Simulation summary

r²SCAN gives the (110) surface of Heusler MnRu2Sn (6.5 Å film) (remark: not the ground state) a work function Φ of 4.39 eV.
PET-OMAD-S (machine-learned potential) gives La3BiS2 (space group P-3m1) a mean atomic volume of 28.0 Å3/atom.
r²SCAN predicts that a phosphorus atom occupying a sulfur lattice site (site 2 of 2) in Hf2S4Se2Ta (space group P-3m1) (1 in 16) has an electronic DOS in a window of about ±0.4 eV centered on the Fermi energy of 0.253 states/eV per atom.
GGA-PBEsol gives a neutral Th-on-In antisite in ThPtIn (space group P-62m) (27-atom cell) an electronic DOS in a window of about ±0.4 eV centered on the Fermi energy of 0.608 states/eV per atom.